Simulation summary

- CsRbTe3 [Cc], Sb substituting for Te (5-fold site), 1 in 18: r²SCAN net magnetic moment of the simulation cell (spin only) 1 Bohr magnetons, largest on-site spin moment 0.228 Bohr magnetons
- CsRbCa2Bi2 [P4mm, No. 99], neutral V_Bi defect (site 1 of 2), periodic cell with 24 atoms: AM05 net magnetic moment of the simulation cell (spin only) 0.993 Bohr magnetons, largest on-site spin moment 0.035 Bohr magnetons
- ZrTi2N2O3 [C2/m, No. 12], C_N defect (next to 4 Ti), substitution level 1/12: vdW-DF2 net magnetic moment of the simulation cell (spin only) 0.999 Bohr magnetons, largest on-site spin moment 0.297 Bohr magnetons
- Cs2GeAs2 [Ibam, No. 72], neutral Ge_As defect, periodic cell with 30 atoms: WC net magnetic moment of the simulation cell (spin only) 1 Bohr magnetons, largest on-site spin moment 0.579 Bohr magnetons
- In5Ga3Se5S3 [Cm, No. 8], Cd_In defect (site 3 of 5), Cd doping level: 10%: LDA (remark: doubtful) net magnetic moment of the simulation cell (spin only) 0.000 Bohr magnetons, largest on-site spin moment 0.000 Bohr magnetons
- Zr3S2Se4 [P3m1, No. 156], P_S defect (site 2 of 2), P doping level: 12.5%: BEEF-vdW (remark: doubtful: the moment doesn't fit the electron count, so bands are partly filled on this k-mesh) net magnetic moment of the simulation cell (spin only) 0.522 Bohr magnetons, largest on-site spin moment 0.060 Bohr magnetons
- Ga5Al2As6Sb [R3m, No. 160], neutral V_Ga defect (site 5 of 5), periodic cell with 42 atoms: r²SCAN (remark: doubtful) net magnetic moment of the simulation cell (spin only) 0.250 Bohr magnetons, largest on-site spin moment 0.048 Bohr magnetons
- InAl2As3 [Cc], Ti substituting for Al (site 1 of 2), 1 in 12: r²SCAN net magnetic moment of the simulation cell (spin only) 1 Bohr magnetons, largest on-site spin moment 0.851 Bohr magnetons